Experimentally, WB2 (hexagonal) has a density of 12.75 g/cm³. At the DFT (r2SCAN) level, ReB2-type tungsten diboride shows a ρ of 11.93 g cm⁻³, an energy above the convex hull of competing phases of -33 meV/atom, an E_coh of 7.15 eV atom⁻¹ and a DOS at the Fermi level of 0.11 per eV per atom.